{"formula": "MnGeVO4", "sg": "I212121", "xc": "PBE+U", "largest spin moment on one atom [μB]": 4.610}
{"formula": "cubic barium zirconium oxide", "sg": "Pm-3m, #221", "lab value": "electronic permittivity 4", "xc": "DFT-LDA", "mean electronic relative permittivity": 4.923}